Computed values

| crystal | symmetry | method | spectral width of the hyperbolic regime [eV] | average interband contribution to Im(ε) in the 800–2500 nm range |
|---|---|---|---|---|
| Rh6NiCr | P4/mmm | r²SCAN | 0.00 | 73 |
| FeTa3Zr2 | P63/mmc | r²SCAN | 0.00 | 51 |
| MnNiP4 | P2/m | r²SCAN | 0.32 | 11 |
| Pt4Sr3Sb4 | Immm | r²SCAN+rVV10 | 0.00 | 28 |
| ZnCuCa3 | C2/m | r²SCAN | 0.00 | 32 |
| Zn2Mg6Ba | P4/mmm | r²SCAN | 0.00 | 45 |
| NbTi2Hf | P4/mmm | r²SCAN | 0.00 | 46 |
| Zn5Ir2Ba | Immm | r²SCAN | 0.00 | 29 |
| Mg3Y2Ba | P4/mmm | r²SCAN | 0.00 | 29 |
| Sc8PTe3Se3 | R-3m | r²SCAN | 0.00 | 24 |
| Au2Pd4Ti | C2/m | r²SCAN | 0.00 | 43 |
| Ti4PdAu | P4/mmm | r²SCAN | 0.00 | 39 |